DFT results

With HSE12s, we obtain for Au3Ag7 (C2/m) (remark: doubtful) a density of states within about 0.2 eV of the Fermi energy of 0.183 states/eV per atom.
With r²SCAN, we obtain for C2 Ti2 V1 (C2/m, no. 12) an atomic volume of 11.5 A^3/atom.
With r²SCAN, we obtain for Cu2 Fe1 Pt3 (Cmmm, no. 65) a lowest zone-center optical phonon frequency (negative if imaginary) of 78.18 cm^-1.
With PET-OMat-S (machine-learned potential), we obtain for As4 In4 Mg3 Se4 Zn1 (R3m, no. 160) a bulk modulus K of 47 GPa.
With r²SCAN, we obtain for Zn substituting for Ga (site 2 of 2) in Ga3Al2As5 (I-4m2) (1 in 9) a unit-cell parameter a of 3.998 Å, a lattice constant c of 28.50 Å, a mean distance between the dopant and its 4 nearest neighbours of 2.441 Å and a ΔV/V (per-atom volumes) of -0.159 %.
With r²SCAN, we obtain for La substituting for Ca in SrCaGaSi (Amm2) (1 in 7) an energy of substitution of -0.29 eV.
With r²SCAN, we obtain for germanium replacing antimony (site 2 of 2) in In4 Sb3 Se1 (I4̄2m, no. 121) (1 in 12) an energy of substitution of -0.25 eV.
Calculations on a neutral Te vacancy in Zr2Se3Te (C2/m) (36-atom cell, from the pure elements) with HSE06+D3(BJ) (remark: doubtful: it includes the strain energy of another functional's geometry) yield a ΔE_f of 3.05 eV.
With r²SCAN, we obtain for Ba3 Bi2 Na3 Sb1 (P6̄2m, no. 189) an elastic stiffness constant C44 of 22.77 GPa, a Hill-averaged Poisson ratio of 0.215, a longitudinal sound speed in the polycrystalline material of 3.165 km/s, a polycrystalline shear wave velocity of 1.906 km/s and a θ_D from elastic constants of 188.5 K.
Calculations on Pt3PdNi4 (P4mm) with OFR2 yield an enthalpy of formation of -0.06 eV/atom.
With r²SCAN, we obtain for Ir1 Rh3 (I4/mmm, no. 139) a density of states within about 0.2 eV of the Fermi energy of 1.111 states/eV per atom and a mean carrier speed at the Fermi energy of 5.069 10⁵ m/s.
Calculations on As1 N4 O4 Sb3 (P1, no. 1) with PBEsol yield an electron effective mass m* of 0.48 m_e.
With HSE06, we obtain for As1 Nb4 Ni1 (P4/mcc, no. 124) (remark: doubtful: it includes the strain energy of another functional's geometry) an enthalpy of formation of -0.35 eV/atom.
With optB88-vdW, we obtain for a neutral Ag interstitial in Ba2MgAg3Zn4 (P-4m2) (30-atom cell, from the pure elements) (remark: doubtful: it includes the strain energy of another functional's geometry) a ΔE_f of 0.95 eV.
With TPSS, we obtain for phosphorus replacing oxygen in wurtzite beryllium oxide (2.78% P) a total magnetization of the cell of 0.999 Bohr magnetons and a largest local magnetic moment (spin contribution) of 0.330 Bohr magnetons.
Calculations on hydrogen replacing oxygen in tetragonal strontium molybdate (6.25% H) with HSE06 yield a unit-cell parameter a of 5.432 Å, a lattice constant c of 12.03 Å, an average nearest-neighbor distance at the doped site of 1.739 Å and a ΔV/V (per-atom volumes) of 0.156 %.